| Compound | Space group | Functional | Remark | Formation energy from the elements [eV per atom] |
|---|---|---|---|---|
| GeSi5C5Sn | Pmm2, no. 25 | HSE06 hybrid DFT | doubtful: it includes the strain energy of another functional's geometry | 0.17 |
| Ru4Ir5 | I4/mmm, no. 139 | DFT (PBEsol) | - | -0.03 |
| ZrPt3Se6Te2 | P3m1, no. 156 | r2SCAN+D3(BJ) | - | -0.71 |
| Pd2Se3 | Cmcm | rev-vdW-DF2 | - | -0.26 |
| CrAg3Te4 | Imm2, no. 44 | r2SCAN meta-GGA | - | -0.07 |
| ordered CdS0.2Se0.8 | I4/m, no. 87 | DFT-LDA | doubtful: it includes the strain energy of another functional's geometry | -0.50 |
| PtAgB2F8 | P-3m1, no. 164 | r2SCAN meta-GGA | - | -2.10 |
| FeCo2Ni | I-4m2, no. 119 | SevenNet-0 (machine-learned potential) | - | -0.03 |
| Cu2Bi2O2SSe | P4mm, no. 99 | HSE06+D3(BJ) | doubtful: it includes the strain energy of another functional's geometry | -0.80 |
| AgSc3As2Te2 | P-4m2, no. 115 | revTPSS | doubtful: it includes the strain energy of another functional's geometry | -0.77 |
| GeWS2Se2 | P-3m1 | rev-vdW-DF2 | - | -0.32 |
| ordered NbTe1.25S0.75 | Cm, no. 8 | PET-OMat-S (machine-learned potential) | doubtful: it includes the strain energy of another functional's geometry | -0.66 |
| Sc3Pd2GaSn3 | P-6, no. 174 | TM | - | -0.78 |
| Ba2Os3O8 | C2/m, no. 12 | MS-B86bl | doubtful: it includes the strain energy of another functional's geometry | -1.24 |
| Ag2CuAlS4 | I-4 | r2SCAN meta-GGA | - | -0.48 |
| LuAgOSe | P4/nmm, no. 129 | r2SCAN meta-GGA | - | -2.10 |